Simulation summary

orthorhombic AcS3Sb (space group P212121) by r²SCAN+rVV10 → enthalpy of formation -1.46 eV per atom
tetragonal BrO4P (space group I-4) by r²SCAN → cell volume per atom 12.6 Å³ per atom
triclinic Mn2O6SiSn (space group P-1) by r²SCAN+U+rVV10 → cell volume per atom 11.9 Å³ per atom
monoclinic Hf2LuMgNO5 (space group P21) by r²SCANh → cell volume per atom 11.6 Å³ per atom
MgCoTe3 (space group P21) by r²SCAN+rVV10 → cell volume per atom 25.7 Å³ per atom
monoclinic As4BaGa2La2 (space group Pc) by r²SCAN → enthalpy of formation -1.25 eV per atom
NaCaAs (space group P4/nmm) by r²SCAN → incompressibility 41 GPa
orthorhombic Ga2S2Th3 (space group Immm) by r²SCAN → cell volume per atom 25.4 Å³ per atom
L21 Co2SnTi(221) by GGA-PBEsol → work function Φ 3.96 eV
tetragonal CdF2Na2O (space group I4/mmm) by r²SCAN+rVV10 → cell volume per atom 12.3 Å³ per atom
BaTcO3 (space group Pm-3m), u: 3.0, double counting: following, bands: r2scan, kelvin: 600 by r²SCAN+DMFT at 600 K with U = 3 eV → magnetic-ion share of the DMFT DOS at the gap edge where that share is smaller (0 if gapless or if a wide band sets the gap) 74 %
orthorhombic BFe6Ga2(001) (space group Pnnm) by r²SCAN → work function Φ 4.05 eV